DFT results

GGA-PBEsol run on RhNi3 in I4/mmm finished: density of states within about 0.4 eV of the Fermi level = 1.565 states/eV per atom, spin polarisation near the Fermi level = -28.42 %, largest spin moment on one atom = 0.696 μB
WC run on Sr4RhAu in P4/mmm, (1+1) SL finished: density of states within about 0.4 eV of the Fermi level = 0.441 states/eV per atom
GGA-PBEsol run on Sr2MgZnN in P4/mmm finished: density of states within about 0.4 eV of the Fermi level = 0.665 states/eV per atom, highest zone-centre vibration of the computed cell = 552.7 cm⁻¹
GGA-PBEsol run on BaPdRuSi2 in I-4m2 finished: density of states within about 0.4 eV of the Fermi level = 0.379 states/eV per atom